r2SCAN+rVV10 predicts that WF₆/α-quartz SiO₂(0001) (9.7 F nm⁻²) (non-dissociative adsorption, θ = 0.70 nm⁻²) has a d_min(W_ads···F_surf), nonbonded of 3.49 Å and a maximum change in W–F bond length upon adsorption of 0.005 Å.